Simulation summary

- FePdCo3 (#63): PBEsol magnetic moment 1.58 μB per atom
- Ga6Se5S (#156), neutral missing Ga atom (site 6 of 6), 36-atom cell: HSE06+D3(BJ) (remark: doubtful) total magnetic moment per cell 0.500 Bohr magnetons, largest local spin magnetic moment μ_spin 0.038 Bohr magnetons
- RuNi4 (I4/m), (110) surface, 4.0 Å film: r2SCAN density of states N(E) averaged over approximately EF ± 0.2 eV 1.920 states/eV per atom
- orthorhombic thallous bromide: LDA theoretical widest band gap in the vicinity of the Fermi level 1.805 eV, theoretical occupied-unoccupied gap 1.805 eV; vs experiment: TlBr (cubic, Pm-3m): band gap = 2.68 eV (298 K)
- (100) Rb3O4F surface (#139), 10.1 Å film: HSE12s WF 4.08 eV
- Ba2SiSe2S3 (#8): MVS directionally averaged hole effective mass (harmonic mean) 1.064 m0
- (0001) Al4Ni2Co surface (#166), 19.4 Å film: vdW-DF-cx WF 4.10 eV
- (100) Al2GaP2Sb surface (#119), 10.0 Å film: LDA (remark: doubtful: it includes the strain energy of another functional's geometry) surface energy per unit area 0.84 J/m2
- AuTlSb (Pna21), neutral Tl vacancy (site 2 of 2), 24-atom cell, from the pure elements: r2SCAN formation energy 0.68 eV
- HfTi2Se6 (P-31m), sheet, 2 layers: HSEsol (remark: doubtful: this k-mesh is coarse for a metal) ionization energy 5.65 eV
- Li2EuGeS4 (I-42m): HISS magnetic moment 0.88 μB per atom
- zinc-blende beryllium sulphide, Si-for-S substitution, 1 in 27: optB88-vdW total magnetic moment per cell 1.997 Bohr magnetons, largest local spin magnetic moment μ_spin 0.403 Bohr magnetons
- Cu3Hg3AgPt (#47): r2SCAN ΔEf 0.11 eV/atom
- GaBNP, neutral antisite Ga on the B sublattice in a sheet, 32-atom cell: PBEsol+D3 (remark: doubtful) electron affinity 4.08 eV
- K2C4N4IBr (#12): PBEsol (remark: doubtful: the cell and its end members may not have kept one structure) formation energy referenced to the C2/m phases of KC2N2I and KC2N2Br 0.800 meV per atom
- Sc3AsTe (P21/m), (100) surface, 12.8 Å film: LDA (remark: doubtful: it includes the strain energy of another functional's geometry) surface energy per unit area 1.14 J/m2